DFT results

Within ωB97M-V/SMD//B3LYP-D4, the reaction of the NH2O⁻ anion with Si(OSiH3)2F–OSiH3 (model compound for SiO2) that cleaves the Si–O linkage in water (with 3 extra explicit water molecules and 1 M etchant, via an associative route) (remark: this method missed its lab check) is found to have a ΔGRC relative to isolated reactants (T = 25 °C) of 21.3 kJ/mol, a free energy of TS1 (Si–O formation with H transfer) relative to the isolated reactants at 25 °C of 41.3 kJ/mol, a relative free energy ΔG of the adduct IM1 at 25 °C (separated reactants taken as zero) of -37.7 kJ/mol, a free energy of the second transition state (formation of the Si–O bond) relative to the isolated reactants at 25 °C of 4.4 kJ/mol, a ΔG of the second intermediate vs. separated reactants (adduct, 25 °C) of -13.4 kJ/mol and a G_rel of the 3rd TS (Si-O bond-breaking step, T = 25 °C, zero at isolated reactants) of 22.3 kJ/mol. The (113) facet of titanium disilicide (TiSi2) in Fddd, #70 (outer planes as cut: Si/Si/Si/Si at depths of 0.0/0.6/0.8/1.4 Å, axes: 4.8 × 8.3 × 8.5 Å) was studied in RPBE//rev-vdW-DF2 (remark: not checked against measurements), where its surface energy γ (at mid-range chemical potentials) equals 1.67 J m-2. Within PBE0-D3(BJ)//ωB97X-D3(BJ), the reactant complex (RC) for CH3C(O)OH + Si(OCH3)(OSiH3)3 → Si(OH)(OSiH3)3 + CH3OC(CH3)O in the gas phase (singlet; second reactant: a molecular model of a methoxy group; surface modeled: silica) (remark: not checked against measurements) is found to have an enthalpy relative to the separated reactants at 298 K of -44.0 kJ/mol. A surface Zn atom (bonded to 3 O, and to N of the adsorbate; 0.2 Å above the adsorbate-free surface's top heavy atom) beside the adsorbed product of the step SiMe3(NMe2) → SiMe3* + NMe2* on clean wurtzite ZnO(10-10) (0.75 nm⁻² coverage) was studied in HSE06 ΔSCF on r²SCAN+rVV10 geometries (remark: its lab check passed, but had no case like this; its calibration, in a metal, may not carry over; the product may have lower forms), where its EB(Zn 2p3/2) (adsorbate-free surface E_vac = 0, calibrated to one experimental line) equals 1026.99 eV. Within r²SCAN on r²SCAN+rVV10 geometries, one HF molecule in porous organosilica glass (SiCOH) with Me/Si = 2/3 (simulation cell: Si27C18O45H54) (remark: not checked against measurements; the glass is a bond-switching model) is found to have an energy of solution at the energetically preferred site (w.r.t. the free gas, negative means bound, median of 5 model cells) of -0.43 eV. Within LAK on r²SCAN geometries, a Zn atom (bonded to 4 O and 1 H; to 4 O without the defect; 1.76 Å from the defect) at interstitial H (charge -1; as H on metal; nearest metals Zn at 1.7 Å, Zn at 1.8 Å, Ga at 2.5 Å, Zn at 3.1 Å and Ga at 3.3 Å) in amorphous ternary oxide containing gallium and zinc in a mole ratio of 1 to 1 (remark: such values missed their lab check; a learned potential made the glass; usually not the lowest form at this charge) is found to have a ⁶⁷Zn quadrupole coupling constant (C_Q) of 14.8 MHz. The reaction RuCp2 → C10H9Ru* + H* (by C-H scission, on the surface's metal atoms; RuCp2 = bis(cyclopentadienyl)ruthenium) at a full inhibitor layer of acetic acid (bound by AcOH → C2H3O2* + ½ H2; 5.6 per nm²), less one molecule per cell, on bare TiN(100) (1.78 nm² cell, gas at 10 Pa) was studied in transition-state theory on optB88-vdW//r²SCAN+rVV10 (remark: not checked against measurements; assumes that the H is carried off; from a constrained structure, not a true saddle; other bonds change too; with estimated vibrations), where its log10(net TOF / s⁻¹) at 150 °C, without competing reactions equals -5.0, its log10(net TOF / s⁻¹) at 250 °C, without competing reactions equals -2.8 and its log10(net TOF / s⁻¹) at 350 °C, without competing reactions equals -2.1. the reaction Mo(Cp)* → Mo(cyclo[CCHCHCHCH])* + H* on Mo(321) was studied in RPBE//rev-vdW-DF2 (remark: this method puts whole depositions too far uphill), where its reaction energy relative to isolated adsorbed species, without coadsorbate interactions equals -0.54 eV. Within ωB97M(2)//PBE0-D3(BJ), the gas-phase reaction Hf(NEtMe)4 → HfH(NEtMe)3 + MeN=CHMe (remark: not checked against measurements; the saddle lies below the separated products) is found to have a HTS − H_reactants at 298 K, single step of 163.0 kJ/mol. Within r²SCAN molecular dynamics, the recoil ejection of Cl from the surface of H-passivated Si(100)-2×1 (one H on every dimer atom) after an uptake of 3.4 HCl/nm² (individual trajectory of chlorine recoiling perpendicularly outward from the very top of the slab, initial kinetic energy 4.685 eV, 1 Cl–Si bond to the surface, 0 K, 1.18 nm² cell) is found to have a net potential-energy increase ΔEp after 10.31 fs of 0.57 eV, a net potential-energy increase ΔEp after 22.53 fs of 1.46 eV, a net potential-energy increase ΔEp after 37.93 fs of 2.21 eV, a net potential-energy increase ΔEp after 59.93 fs of 2.79 eV and a net potential-energy increase ΔEp after 136.93 fs of 3.60 eV. Within HSE06 on r²SCAN geometries, an O atom (bonded to 1 In, 2 Ga and 1 Zn; 2.93 Å from the defect) at an O vacancy holding two H (charge +2; as one H on metal and a hydroxyl; the missing O was bonded to 2 Ga and 1 Zn; nearest metals Ga at 1.8 Å, Ga at 1.9 Å, Zn at 2.5 Å, Zn at 3.9 Å and Ga at 3.9 Å) in amorphous InGaZnO4 (remark: such values missed their lab check; a learned potential made the glass) is found to have a ¹⁷O QCC (C_Q) of 3.17 MHz. gaseous RuCpEt(CO)2 (name: dicarbonyl(cyclopentadienyl)(ethyl)ruthenium) was studied in B2GP-PLYP-D3(BJ)//ωB97X-D3(BJ) (remark: not checked against measurements), where its adiabatic ionization energy (AIE) equals 7.80 eV, its adiabatic electron affinity EA_ad equals 0.12 eV and its vertical electron detachment energy of the anion equals 0.97 eV.